DFT results

[r2SCAN] YMnCo4 [No. 119]: magnetic moment = 1.7 μ_B/atom
[r2SCAN+rVV10] BaAgP [No. 194]: magnetic moment = 0.0 μ_B/atom
[r2SCAN+U] CsCuO [No. 139]: magnetic moment = 0.0 μ_B/atom
[HSE06] Cu2SiTe3 [No. 9]: magnetic moment = 0.0 μ_B/atom
[r2SCAN] Pb3Ga4Al6HfO20 [No. 12]: magnetic moment = 0.0 μ_B/atom
[r2SCAN] Gd2HfO5 [No. 63]: magnetic moment = 0.0 μ_B/atom
[r2SCAN+rVV10] AgCdInS3 [No. 8]: magnetic moment = 0.0 μ_B/atom
[r2SCAN] CuBe2BS4 [No. 111]: magnetic moment = 0.0 μ_B/atom
[r2SCAN+rVV10] ordered InSe0.25S0.75 [No. 31]: magnetic moment = 0.0 μ_B/atom
[r2SCAN+rVV10] Sr2PtIn2As3 [No. 187]: magnetic moment = 0.0 μ_B/atom
[r2SCAN+rVV10] K3TaO4 [P2/c]: magnetic moment = 0.0 μ_B/atom
[r2SCAN+rVV10] GaAlH4S2BrCl5 [No. 1]: magnetic moment = 0.0 μ_B/atom
[r2SCAN] TbScSe2 [No. 227] (remark: 4f moments left out): magnetic moment = 0.0 μ_B/atom
[r2SCAN] lithium vanadium disulfide [No. 194]: magnetic moment = 0.0 μ_B/atom
[r2SCAN] Sc3GaO6 [No. 148]: magnetic moment = 0.0 μ_B/atom
[r2SCAN+rVV10] In5As3Se3 [No. 25]: magnetic moment = 0.0 μ_B/atom
[HSE06+D3] BaGa2Sb2 [Pnma]: magnetic moment = 0.0 μ_B/atom
[r2SCAN] Zr3TiN4 [Pm-3m] (remark: the magnetic order is undecided): magnetic moment = 0.0 μ_B/atom
[r2SCAN] ScHf3C4 [R-3m]: magnetic moment = 0.0 μ_B/atom
[r2SCAN] YMgScS4 [No. 74]: magnetic moment = 0.0 μ_B/atom
[r2SCAN] ScMg3Al4B16 [No. 191]: magnetic moment = 0.0 μ_B/atom
[r2SCAN] RaAu2SiS4 [No. 23]: magnetic moment = 0.0 μ_B/atom
[r2SCAN+rVV10] MoO3·H2O [No. 1]: magnetic moment = 0.0 μ_B/atom
[r2SCAN] Pb2HfGeO6 [No. 160]: magnetic moment = 0.0 μ_B/atom
[LDA] Mo4C3 [No. 12]: magnetic moment = 0.0 μ_B/atom
[r2SCAN+rVV10] Ga2SnSe3 [No. 160]: magnetic moment = 0.0 μ_B/atom
[r2SCAN] LuHfOsB2 [No. 127]: magnetic moment = 0.0 μ_B/atom
[r2SCAN] Hf2NiAs2 [No. 194]: magnetic moment = 0.0 μ_B/atom
[rev-vdW-DF2] cadmium phosphorus triselenide [No. 148]: magnetic moment = 0.0 μ_B/atom
[HSE06] Cu2CdGeO4 [No. 31]: magnetic moment = 0.0 μ_B/atom
[r2SCAN] LiB12 [No. 121]: magnetic moment = 0.0 μ_B/atom
[r2SCAN] LiPtAsO5 [No. 15]: magnetic moment = 0.0 μ_B/atom